Calculated properties

Task: estimate the transition-state theory on r2SCAN+rVV10 (no better than guessing on published processes) result for the initial uptake of (diisopropylamino)silane after the inhibitor aniline (100 Pa; a full layer wherever it stays) on bare Ru(0001) versus amorphous SiO2 with 4.1 OH per nm² (precursor at 10 Pa) (remark: this method missed its lab check on sticking probabilities; first steps on ideal surfaces, not a film's selectivity; one patch of a glass that a learned potential made; the reference surface relaxed to a lower form; the slab has a lower form; this approach missed its lab check on selectivity; uptake on Ru(0001) may be too high).
Answer: log10 uptake rate on Ru(0001) minus log10 uptake rate on SiO2 at 150 °C 0.0, log10 uptake rate on Ru(0001) minus log10 uptake rate on SiO2 at 250 °C 0.4 and log10 uptake rate on Ru(0001) minus log10 uptake rate on SiO2 at 350 °C 1.2